Computed values

Formula; Symmetry; Theory; Volume per atom [Å^3/atom]
Rh2Cd3; P-3m1; MACE-MPA-0 (machine-learned potential); 19.9